## Hf4InN (P2/m), Sn substituting for Hf (site 3 of 5), 12.5% Sn
hybrid DFT (HSE06) results
remark: doubtful: the average over energy may be far from the value at the Fermi level itself, and can even change the other way
density of states within about 0.4 eV of the Fermi energy: 0.385 states/eV per atom

## tetragonal MgY2AlN (P4/mmm), neutral vacancy on the magnesium sublattice, 30-atom cell
DFT-PBEsol results
density of states within about 0.4 eV of the Fermi energy: 0.450 states/eV per atom

## cubic BaSnS3 (Pm-3m)
SCAN results
density of states within about 0.4 eV of the Fermi energy: 0.401 states/eV per atom

## tetragonal Ca2Au4AgAl3 (P-4m2), neutral vacancy on the gold sublattice (site 1 of 3), 30-atom cell
hybrid DFT (HSE06) results
density of states within about 0.4 eV of the Fermi energy: 0.353 states/eV per atom

## tetragonal Hf3ZrRh2 (P4mm), substitutional tungsten on the zirconium site, 1 in 4
DFT (LDA) results
density of states within about 0.4 eV of the Fermi energy: 0.734 states/eV per atom

## tetragonal Ta2NbIr (P4_2/mmc), neutral tantalum-on-iridium antisite, 32-atom cell
DFT-PBEsol results
density of states within about 0.4 eV of the Fermi energy: 0.659 states/eV per atom

## tetragonal Au2Cu2SnSb (I4mm), neutral vacancy on the gold sublattice (next to 1 Au, 4 Cu, 4 Sb and 1 Sn), 30-atom cell
DFT (LDA) results
density of states within about 0.4 eV of the Fermi energy: 0.343 states/eV per atom

## Mg14ZrAl (Amm2)
DFT-PBEsol results
density of states within about 0.4 eV of the Fermi energy: 0.494 states/eV per atom

## Ir7Al (Fm-3m), Sn substituting for Al, 1 in 4
DFT (LDA) results
density of states within about 0.4 eV of the Fermi energy: 0.845 states/eV per atom

## rhombohedral Y5Zr3N8 (R-3m), neutral vacancy on the nitrogen sublattice (next to 4 Y and 2 Zr), 32-atom cell
HISS results
density of states within about 0.4 eV of the Fermi energy: 0.200 states/eV per atom

## hexagonal Nb7C3N4 (P-6m2)
DFT (r2SCAN) results
density of states within about 0.4 eV of the Fermi energy: 0.443 states/eV per atom

## trigonal Ta2WSe2Te4 (P3m1), substitutional arsenic on the selenium site (site 1 of 2), 1 in 8
hybrid DFT (HSE06) results
remark: doubtful: the cells may differ in a second way, such as a distortion that only some of them made, so their differences needn't come from the stated change
density of states within about 0.4 eV of the Fermi energy: 0.416 states/eV per atom